* Be–Kr pair (neutral atoms, isolated), most stable electronic state found, E = 0 for the dissociated atoms: scalar-relativistic PBE0 (remark: not checked against measurements) interaction energy ΔE_int at 2.4 Å 0.656 eV, interaction energy ΔE_int at 2.6 Å 0.407 eV, interaction energy ΔE_int at 2.8 Å 0.244 eV, interaction energy ΔE_int at 3 Å 0.140 eV, interaction energy ΔE_int at 3.25 Å 0.064 eV, interaction energy ΔE_int at 3.5 Å 0.025 eV
* Ge–Sn pair (neutral atoms, isolated), most stable electronic state found, E = 0 for the dissociated atoms: scalar-relativistic r2SCAN (remark: not checked against measurements) interaction energy ΔE_int at 1.3 Å 43.02 eV, interaction energy ΔE_int at 1.4 Å 27.31 eV, interaction energy ΔE_int at 1.5 Å 17.08 eV, interaction energy ΔE_int at 1.6 Å 10.33 eV, interaction energy ΔE_int at 1.8 Å 2.872 eV, interaction energy ΔE_int at 2 Å -0.503 eV
* Si–Se pair (neutral atoms, isolated), most stable electronic state found, E = 0 for the dissociated atoms: scalar-relativistic MP2 (remark: not checked against measurements) interaction energy ΔE_int at 1.1 Å 53.16 eV, interaction energy ΔE_int at 1.2 Å 33.78 eV, interaction energy ΔE_int at 1.3 Å 20.07 eV, interaction energy ΔE_int at 1.4 Å 10.53 eV, interaction energy ΔE_int at 1.5 Å 4.070 eV, interaction energy ΔE_int at 1.6 Å -0.176 eV
* H–Sn pair (neutral atoms, isolated), most stable electronic state found, E = 0 for the dissociated atoms: scalar-relativistic MP2 (remark: not checked against measurements) interaction energy ΔE_int at 0.6 Å 67.03 eV, interaction energy ΔE_int at 0.7 Å 40.87 eV, interaction energy ΔE_int at 0.8 Å 25.56 eV, interaction energy ΔE_int at 0.9 Å 15.56 eV, interaction energy ΔE_int at 1 Å 8.980 eV, interaction energy ΔE_int at 1.1 Å 4.634 eV
* Ti–Hg pair (neutral atoms, isolated), most stable electronic state found, E = 0 for the dissociated atoms: scalar-relativistic ωB97M-V (remark: not checked against measurements) interaction energy ΔE_int at 1.3 Å 49.70 eV, interaction energy ΔE_int at 1.4 Å 34.10 eV, interaction energy ΔE_int at 1.5 Å 23.81 eV, interaction energy ΔE_int at 1.6 Å 16.52 eV, interaction energy ΔE_int at 1.8 Å 7.966 eV, interaction energy ΔE_int at 2 Å 3.793 eV
* O–Ag pair (neutral atoms, isolated), most stable electronic state found, E = 0 for the dissociated atoms: scalar-relativistic PBE0 (remark: not checked against measurements) interaction energy ΔE_int at 1.1 Å 30.08 eV, interaction energy ΔE_int at 1.2 Å 17.58 eV, interaction energy ΔE_int at 1.3 Å 9.721 eV, interaction energy ΔE_int at 1.4 Å 4.878 eV, interaction energy ΔE_int at 1.5 Å 1.866 eV, interaction energy ΔE_int at 1.6 Å 0.040 eV
* Co–Cs pair (neutral atoms, isolated), most stable electronic state found, E = 0 for the dissociated atoms: scalar-relativistic PBE0 (remark: not checked against measurements) interaction energy ΔE_int at 1.3 Å 37.57 eV, interaction energy ΔE_int at 1.4 Å 23.88 eV, interaction energy ΔE_int at 1.5 Å 15.15 eV, interaction energy ΔE_int at 1.6 Å 9.613 eV, interaction energy ΔE_int at 1.8 Å 3.787 eV, interaction energy ΔE_int at 2 Å 1.332 eV
* O–Na pair (neutral atoms, isolated), most stable electronic state found, E = 0 for the dissociated atoms: scalar-relativistic PBE0 (remark: not checked against measurements) interaction energy ΔE_int at 0.3 Å 945.1 eV, interaction energy ΔE_int at 0.35 Å 655.9 eV, interaction energy ΔE_int at 0.4 Å 462.2 eV, interaction energy ΔE_int at 0.45 Å 330.3 eV, interaction energy ΔE_int at 0.5 Å 239.1 eV, interaction energy ΔE_int at 0.6 Å 130.7 eV
* an isolated pair of neutral Al and Ta atoms, lowest electronic state found, relative to the separate atoms: scalar-relativistic Hartree-Fock (remark: not checked against measurements) interaction energy ΔE_int at 0.25 Å 8972.1 eV, interaction energy ΔE_int at 0.3 Å 5685.8 eV, interaction energy ΔE_int at 0.35 Å 3791.1 eV, interaction energy ΔE_int at 0.4 Å 2636.4 eV, interaction energy ΔE_int at 0.45 Å 1884.9 eV, interaction energy ΔE_int at 0.5 Å 1366.4 eV
* Co–Au pair (neutral atoms, isolated), most stable electronic state found, E = 0 for the dissociated atoms: scalar-relativistic Hartree-Fock (remark: not checked against measurements) interaction energy ΔE_int at 1.4 Å 31.30 eV, interaction energy ΔE_int at 1.5 Å 20.72 eV, interaction energy ΔE_int at 1.6 Å 13.45 eV, interaction energy ΔE_int at 1.8 Å 5.082 eV, interaction energy ΔE_int at 2 Å 1.447 eV, interaction energy ΔE_int at 2.2 Å -0.067 eV
* H–Ag pair (neutral atoms, isolated), most stable electronic state found, E = 0 for the dissociated atoms: scalar-relativistic CCSD(T) (remark: not checked against measurements) interaction energy ΔE_int at 0.6 Å 56.17 eV, interaction energy ΔE_int at 0.7 Å 30.78 eV, interaction energy ΔE_int at 0.8 Å 16.90 eV, interaction energy ΔE_int at 0.9 Å 8.924 eV, interaction energy ΔE_int at 1 Å 4.170 eV, interaction energy ΔE_int at 1.1 Å 1.285 eV
* Mo–Pb pair (neutral atoms, isolated), most stable electronic state found, E = 0 for the dissociated atoms: scalar-relativistic r2SCAN (remark: not checked against measurements) interaction energy ΔE_int at 0.4 Å 7852.0 eV, interaction energy ΔE_int at 0.45 Å 5486.4 eV, interaction energy ΔE_int at 0.5 Å 3935.8 eV, interaction energy ΔE_int at 0.6 Å 2177.6 eV, interaction energy ΔE_int at 0.7 Å 1272.1 eV, interaction energy ΔE_int at 0.8 Å 757.0 eV
* F–Bi pair (neutral atoms, isolated), most stable electronic state found, E = 0 for the dissociated atoms: scalar-relativistic PBE0 (remark: not checked against measurements) interaction energy ΔE_int at 0.25 Å 7253.2 eV, interaction energy ΔE_int at 0.3 Å 4679.5 eV, interaction energy ΔE_int at 0.35 Å 3165.6 eV, interaction energy ΔE_int at 0.4 Å 2225.9 eV, interaction energy ΔE_int at 0.45 Å 1605.7 eV, interaction energy ΔE_int at 0.5 Å 1177.0 eV
* Mo–Hg pair (neutral atoms, isolated), most stable electronic state found, E = 0 for the dissociated atoms: scalar-relativistic PBE0 (remark: not checked against measurements) interaction energy ΔE_int at 0.4 Å 7683.2 eV, interaction energy ΔE_int at 0.45 Å 5357.5 eV, interaction energy ΔE_int at 0.5 Å 3820.2 eV, interaction energy ΔE_int at 0.6 Å 2096.0 eV, interaction energy ΔE_int at 0.7 Å 1221.9 eV, interaction energy ΔE_int at 0.8 Å 725.4 eV
* Ge–In pair (neutral atoms, isolated), most stable electronic state found, E = 0 for the dissociated atoms: scalar-relativistic LDA (remark: not checked against measurements) interaction energy ΔE_int at 0.8 Å 453.6 eV, interaction energy ΔE_int at 0.9 Å 280.7 eV, interaction energy ΔE_int at 1 Å 172.4 eV, interaction energy ΔE_int at 1.1 Å 106.4 eV, interaction energy ΔE_int at 1.2 Å 66.46 eV, interaction energy ΔE_int at 1.3 Å 41.88 eV
* Si–Br pair (neutral atoms, isolated), most stable electronic state found, E = 0 for the dissociated atoms: scalar-relativistic PBE0 (remark: not checked against measurements) interaction energy ΔE_int at 0.5 Å 1005.8 eV, interaction energy ΔE_int at 0.6 Å 570.3 eV, interaction energy ΔE_int at 0.7 Å 333.8 eV, interaction energy ΔE_int at 0.8 Å 208.2 eV, interaction energy ΔE_int at 0.9 Å 136.6 eV, interaction energy ΔE_int at 1 Å 92.04 eV
* Mn–Rh pair (neutral atoms, isolated), most stable electronic state found, E = 0 for the dissociated atoms: scalar-relativistic LDA (remark: not checked against measurements) interaction energy ΔE_int at 2 Å -3.982 eV
* Ne–Fe pair (neutral atoms, isolated), most stable electronic state found, E = 0 for the dissociated atoms: scalar-relativistic ωB97M-V (remark: not checked against measurements) interaction energy ΔE_int at 1 Å 44.36 eV, interaction energy ΔE_int at 1.1 Å 28.13 eV, interaction energy ΔE_int at 1.2 Å 17.80 eV, interaction energy ΔE_int at 1.3 Å 11.35 eV, interaction energy ΔE_int at 1.4 Å 7.155 eV, interaction energy ΔE_int at 1.5 Å 4.585 eV
* Nb–Cd pair (neutral atoms, isolated), most stable electronic state found, E = 0 for the dissociated atoms: scalar-relativistic CCSD(T) (remark: not checked against measurements; less sure, as one determinant describes the pair poorly) interaction energy ΔE_int at 2.4 Å 0.333 eV
* Rb–Ru pair (neutral atoms, isolated), most stable electronic state found, E = 0 for the dissociated atoms: scalar-relativistic MP2 (remark: not checked against measurements) interaction energy ΔE_int at 1 Å 189.5 eV, interaction energy ΔE_int at 1.1 Å 118.7 eV, interaction energy ΔE_int at 1.2 Å 74.82 eV, interaction energy ΔE_int at 1.3 Å 47.47 eV, interaction energy ΔE_int at 1.4 Å 30.05 eV, interaction energy ΔE_int at 1.5 Å 18.54 eV
* Os–Pt pair (neutral atoms, isolated), most stable electronic state found, E = 0 for the dissociated atoms: scalar-relativistic LDA (remark: not checked against measurements; lacks spin-orbit coupling, which matters here) interaction energy ΔE_int at 1.1 Å 185.0 eV, interaction energy ΔE_int at 1.2 Å 111.4 eV, interaction energy ΔE_int at 1.3 Å 65.94 eV, interaction energy ΔE_int at 1.4 Å 37.92 eV, interaction energy ΔE_int at 1.5 Å 20.66 eV, interaction energy ΔE_int at 1.6 Å 10.08 eV
* O–Ru pair (neutral atoms, isolated), most stable electronic state found, E = 0 for the dissociated atoms: scalar-relativistic PBE0 (remark: not checked against measurements) interaction energy ΔE_int at 0.45 Å 955.8 eV, interaction energy ΔE_int at 0.5 Å 708.2 eV, interaction energy ΔE_int at 0.6 Å 386.0 eV, interaction energy ΔE_int at 0.7 Å 207.1 eV, interaction energy ΔE_int at 0.8 Å 112.1 eV, interaction energy ΔE_int at 0.9 Å 60.96 eV
* H–Ta pair (neutral atoms, isolated), most stable electronic state found, E = 0 for the dissociated atoms: scalar-relativistic PBE0 (remark: not checked against measurements) interaction energy ΔE_int at 0.07 Å 7998.7 eV, interaction energy ΔE_int at 0.1 Å 4560.1 eV, interaction energy ΔE_int at 0.125 Å 3127.8 eV, interaction energy ΔE_int at 0.15 Å 2247.1 eV, interaction energy ΔE_int at 0.2 Å 1253.9 eV, interaction energy ΔE_int at 0.25 Å 758.4 eV
* Be–Hf pair (neutral atoms, isolated), most stable electronic state found, E = 0 for the dissociated atoms: scalar-relativistic r2SCAN (remark: not checked against measurements) interaction energy ΔE_int at 0.15 Å 8588.5 eV, interaction energy ΔE_int at 0.2 Å 4739.4 eV, interaction energy ΔE_int at 0.25 Å 2867.3 eV, interaction energy ΔE_int at 0.3 Å 1864.4 eV, interaction energy ΔE_int at 0.35 Å 1269.4 eV, interaction energy ΔE_int at 0.4 Å 887.4 eV